With LDA, we obtain for rock-salt GaN (+0.8% axial strain in the [111] direction) a strain energy per atom of 0.952 meV/atom and a uniaxial normal stress (compression negative) of 4.176 GPa. Calculations on C3Si (space group R3m) (+1.5% (0001) biaxial strain, out-of-plane dimension fixed) with PBEsol yield a strain energy per atom of 7.425 meV/atom and a direction-averaged in-plane stress σip (positive for tension) of 9.669 GPa. With SevenNet-0 (machine-learned potential), we obtain for the rubidium tin oxide Rb2Sn2O3 (space group R-3m) ((0001) biaxial strain, ε = +0.5%) a strain energy per atom of 0.288 meV/atom and a direction-averaged in-plane stress σip (positive for tension) of 0.369 GPa. With PBE, we obtain for In6AlAs4Sb3 (space group R3m) (+2% biaxial strain in the (0001) plane, other dimensions held) a strain energy per atom of 8.080 meV/atom and a direction-averaged in-plane stress σip (positive for tension) of 1.957 GPa. With non-SCC DFTB (tight binding), we obtain for O2Si (space group C2) (-1% axial strain in the [010] direction) a strain energy per atom of 0.387 meV/atom and a uniaxial normal stress (compression negative) of -0.760 GPa. With PET-OMAD-S+D3(BJ) (machine-learned potential), we obtain for Bi6SeTe5 (space group P3m1) ((0001) biaxial strain, ε = -3%) a strain energy per atom of 7.659 meV/atom and a direction-averaged in-plane stress σip (positive for tension) of -1.339 GPa. Calculations on HfS3Se3Zr2 (space group P3m1) (-4.5% axial strain in the [11-20] direction) with PET-MAD-S 1.6+D3(BJ) (machine-learned potential) yield a strain energy per atom of 19.45 meV/atom and a uniaxial normal stress (compression negative) of -5.863 GPa. With PBE, we obtain for the indium niobium oxide InNbO4 (space group Cmmm) ((010) biaxial strain, ε = +1.2%) a strain energy per atom of 6.010 meV/atom and a direction-averaged in-plane stress σip (positive for tension) of 5.988 GPa.